First-principles data

Calculations on gaseous Cu(NEt2) (name: (diethylamido)copper) with ωB97X-D3(BJ) yield an internuclear separation R(Cu–N) of 1.835 Å. With ωB97X-D3(BJ), we obtain for the transition state of the gas-phase ligand exchange Cu(iPr-amd) + AlH(CH3)2 → CuH + Al(iPr-amd)(CH3)2 (singlet path, step 2 of 2; iPr-amd: N,N'-diisopropylacetamidinate) a copper–nitrogen distance for the bond that the reaction cleaves of 1.94 Å, a Mayer bond order for the copper–nitrogen bond that undergoes cleavage in the reaction of 0.38, an aluminum–hydrogen distance for the bond that the reaction cleaves of 3.49 Å, a Mayer bond order for the aluminum–hydrogen bond that undergoes cleavage in the reaction of 0.00, a Cu–H distance (bond formed in the reaction) of 1.51 Å and a Mayer bond order of the new Cu–H bond made by the reaction of 0.95. Calculations on an intermediate of the gas-phase ligand exchange Cu(dmap)2 + BH3 → CuH(dmap) + BH2OCH(CH2N(CH3)2)(CH3) (doublet, with both the old and the new bonds; dmap: 1-dimethylamino-2-propoxide) with ωB97X-D3(BJ) yield a copper–nitrogen distance for the bond that the reaction cleaves of 2.11 Å, a Mayer bond order for the copper–nitrogen bond that undergoes cleavage in the reaction of 0.52, a boron–hydrogen distance for the bond that the reaction cleaves of 1.34 Å, a Mayer bond order for the boron–hydrogen bond that undergoes cleavage in the reaction of 0.59, a Cu–H distance (bond formed in the reaction) of 1.70 Å and a Mayer bond order of the new Cu–H bond made by the reaction of 0.42. Calculations on an intermediate of the gas-phase ligand exchange Cu(iPr-amd) + AlCl3 → CuCl + Al(iPr-amd)Cl2 (singlet, with both the old and the new bonds; iPr-amd: N,N'-diisopropylacetamidinate) with ωB97X-D3(BJ) yield a copper–nitrogen distance for the bond that the reaction cleaves of 1.92 Å, a Mayer bond order for the copper–nitrogen bond that undergoes cleavage in the reaction of 0.60, an aluminum–chlorine distance for the bond that the reaction cleaves of 2.27 Å, a Mayer bond order for the aluminum–chlorine bond that undergoes cleavage in the reaction of 0.69, a Cu–Cl distance (bond formed in the reaction) of 2.21 Å and a Mayer bond order of the new Cu–Cl bond made by the reaction of 0.62. With ωB97X-D3(BJ), we obtain for gaseous Cu(NMe2)⁻ (doublet, anion of: (dimethylamido)copper) an internuclear separation R(Cu–N) of 1.901 Å. With ωB97X-D3(BJ), we obtain for an intermediate of the gas-phase ligand exchange Cu(iPr-amd) + BH3 → CuH + BH2N(C(CH3)(NCH(CH3)2))(CH(CH3)2) (singlet, with both the old and the new bonds; iPr-amd: N,N'-diisopropylacetamidinate) a copper–nitrogen distance for the bond that the reaction cleaves of 1.94 Å, a Mayer bond order for the copper–nitrogen bond that undergoes cleavage in the reaction of 0.53, a boron–hydrogen distance for the bond that the reaction cleaves of 1.28 Å, a Mayer bond order for the boron–hydrogen bond that undergoes cleavage in the reaction of 0.71, a Cu–H distance (bond formed in the reaction) of 1.80 Å and a Mayer bond order of the new Cu–H bond made by the reaction of 0.28.